* rhombohedral Fe₂MnNi (space group R3̄m): PET-OMat-S (machine-learned potential) C44 80.99 GPa, νH 0.108, polycrystalline P-wave velocity 4.829 km s⁻¹, S-wave velocity of the polycrystalline material 3.202 km s⁻¹, Debye characteristic temperature from elastic data 470.3 K
* tetragonal Fe₄RhTi₅ (space group P4/mmm): SevenNet-0 (machine-learned potential) C44 6.84 GPa, νH 0.444, polycrystalline P-wave velocity 5.439 km s⁻¹, S-wave velocity of the polycrystalline material 1.723 km s⁻¹, Debye characteristic temperature from elastic data 246.2 K
* tetragonal CuGe₂PdSr (space group I4̄m2): PET-OMAD-S (machine-learned potential) C44 40.09 GPa, νH 0.302, polycrystalline P-wave velocity 4.248 km s⁻¹, S-wave velocity of the polycrystalline material 2.263 km s⁻¹, Debye characteristic temperature from elastic data 283.4 K
* tetragonal Al₃CoIrRh (space group P4mm): PET-OMat-S (machine-learned potential) C44 119.6 GPa, νH 0.267, polycrystalline P-wave velocity 6.048 km s⁻¹, S-wave velocity of the polycrystalline material 3.411 km s⁻¹, Debye characteristic temperature from elastic data 480.9 K
* Sc5CuZn4 (space group P4/mmm): PET-MAD-S 1.6 (machine-learned potential) C44 51.53 GPa, νH 0.260, polycrystalline P-wave velocity 5.067 km s⁻¹, S-wave velocity of the polycrystalline material 2.885 km s⁻¹, Debye characteristic temperature from elastic data 362.2 K
* tetragonal Bi₂Ca₂CsK (space group P4mm): PET-OMat-S (machine-learned potential) C44 4.55 GPa, νH 0.294, polycrystalline P-wave velocity 2.455 km s⁻¹, S-wave velocity of the polycrystalline material 1.326 km s⁻¹, Debye characteristic temperature from elastic data 124.5 K
* rhombohedral Cl₆GeLiNaPb (space group R3): PET-OMAD-S (machine-learned potential) C44 7.67 GPa, frequency of the highest optical mode at Γ in the computed cell 258.0 cm⁻¹, Li₂PbGeCl₆–Na₂PbGeCl₆ mixing energy (R3 endmembers as reference) 5.991 meV atom⁻¹, νH 0.305, polycrystalline P-wave velocity 2.556 km s⁻¹, S-wave velocity of the polycrystalline material 1.353 km s⁻¹
* rhombohedral Ga₃VZn₃ (space group R3̄m): PET-MAD-S 1.6 (machine-learned potential) C44 41.89 GPa, νH 0.266, polycrystalline P-wave velocity 4.815 km s⁻¹, S-wave velocity of the polycrystalline material 2.719 km s⁻¹, Debye characteristic temperature from elastic data 360.4 K
* cubic Ba₂NaO₆Ru (space group Fm3̄m): PBEsol C44 40.95 GPa, maximum site-projected spin moment 0.217 Bohr magnetons, νH 0.280, polycrystalline P-wave velocity 5.123 km s⁻¹, S-wave velocity of the polycrystalline material 2.832 km s⁻¹, Debye characteristic temperature from elastic data 392.5 K
* Mg8Ga (space group I4/mmm): MACE-MPA-0 (machine-learned potential) C44 21.52 GPa, νH 0.319, polycrystalline P-wave velocity 5.060 km s⁻¹, S-wave velocity of the polycrystalline material 2.609 km s⁻¹, Debye characteristic temperature from elastic data 310.5 K
* rhombohedral Mo₂Ta₅ (space group R3̄m): EAM (force field) C44 72.27 GPa, νH 0.329
* tetragonal Al₂Sc₃Zn (space group P4/mmm): SevenNet-l3i5 (machine-learned potential) (remark: doubtful: it relaxed to a cell whose proportions differ from the given one's by over 8%) C44 42.80 GPa, νH 0.352, polycrystalline P-wave velocity 5.554 km s⁻¹, S-wave velocity of the polycrystalline material 2.652 km s⁻¹, Debye characteristic temperature from elastic data 332.9 K
* Hf3Ru2Ir (space group P4/mmm): PET-OMat-S (machine-learned potential) C44 75.05 GPa, νH 0.328, polycrystalline P-wave velocity 4.455 km s⁻¹, S-wave velocity of the polycrystalline material 2.254 km s⁻¹, Debye characteristic temperature from elastic data 291.3 K
* trigonal CdMgTe₄Zn₂ (space group P3m1): PET-MAD-S 1.6 (machine-learned potential) C44 13.53 GPa, νH 0.316, polycrystalline P-wave velocity 3.521 km s⁻¹, S-wave velocity of the polycrystalline material 1.827 km s⁻¹, Debye characteristic temperature from elastic data 192.9 K
* Cs2PdH2 (space group I4/mmm): MACE-MPA-0 (machine-learned potential) C44 0.34 GPa, νH 0.387
* tetragonal NbPt₂ (space group I4/mmm): MACE-MPA-0 (machine-learned potential) C44 92.91 GPa, νH 0.409